Simulation summary

## bare CoSi2(111), ending in a Si-Co-Si trilayer, surface Si atom (bonded to 3 Co and 3 Si, and to O of the adsorbate; 0.1 Å below the adsorbate-free surface's top heavy atom; one of 3 alike) beside intact adsorbed Ti(OMe)4, coverage 0.91 per nm²
r2SCAN+rVV10 results
shortest Si-Co bond distance: 2.26 Å
longest Si–Co bond length: 2.27 Å
Si–Si bond length: 2.57 Å
substrate–adsorbate bond distance d(Si–O): 1.78 Å